Computed values

At the vdW-DF-C09 level, Y3Al4Ge2 [P31m, #157] shows a DOS within ~0.4 eV of E_F of 0.421 states/eV per atom. According to HSE, a neutral Al-on-Ti antisite defect in Ti2Al5 [P-1, #2] (28-atom cell) has a DOS within ~0.4 eV of E_F of 0.408 states/eV per atom. According to HISS, TaCr3Al2C2 [P3m1, #156] has a DOS within ~0.4 eV of E_F of 0.290 states/eV per atom. At the GGA-PBEsol level, substitutional Fe on the Ir site in Cr5Ir [P4/mmm, #123] (1 in 4) shows a DOS within ~0.4 eV of E_F of 1.059 states/eV per atom, a spin polarization ratio near the Fermi energy of 3.44 %, a total spin magnetic moment of the cell of 0.579 Bohr magnetons and a highest spin moment of any atom of 1.977 Bohr magnetons. According to GGA-PBEsol, a neutral vacancy on the Ga sublattice in Nb3GaC [Cmcm, #63] (30-atom cell) has a DOS within ~0.4 eV of E_F of 0.558 states/eV per atom. According to r²SCAN+SOC, a neutral Ta-on-W antisite defect in TaNbWMo [Cmm2, #35] (36-atom cell) (remark: doubtful) has a DOS within ~0.4 eV of E_F of 0.710 states/eV per atom. According to r²SCAN, substitutional W on the Zr site in Zr3O [R-3c, #167] (16.7% W) has a DOS within ~0.4 eV of E_F of 0.633 states/eV per atom. According to mBEEF, skutterudite BaPt4Ge12 has a DOS within ~0.4 eV of E_F of 0.484 states/eV per atom. According to optB88-vdW, P substituting for Se in In2TeSe [R-3m] (1 in 7) has a DOS within ~0.4 eV of E_F of 0.440 states/eV per atom. According to HSE12s, In8P3Sb5 [P4mm, #99] has a DOS within ~0.4 eV of E_F of 0.337 states/eV per atom. According to r²SCAN, substitutional Cd on the Pd site (site 2 of 3) in Mg2Pd3Sn2 [R3m, #160] (1 in 12) has a DOS within ~0.4 eV of E_F of 0.362 states/eV per atom. At the r²SCAN+SOC level, Ta3Mo5 [Im-3m, #229] shows a DOS within ~0.4 eV of E_F of 0.554 states/eV per atom. At the GGA-PBEsol level, a neutral vacancy on the Ag sublattice (next to 4 Ag, 4 Au and 4 Mg) in Mg2Au3Ag4 [C2/m, #12] (36-atom cell) shows a DOS within ~0.4 eV of E_F of 0.284 states/eV per atom. According to HISS, Zn substituting for Nb in Nb [Im-3m] (1 in 32) has a DOS within ~0.4 eV of E_F of 1.017 states/eV per atom. According to v2-sregTM, substitutional P on the N site (site 1 of 6) in Hf3Zr2TaN6 [P3m1, #156] (4.17% P) has a DOS within ~0.4 eV of E_F of 0.292 states/eV per atom. At the HSE12 level, a neutral Te vacancy in Pd4Ag3Te [I4/mmm] (32-atom cell) shows a DOS within ~0.4 eV of E_F of 0.245 states/eV per atom.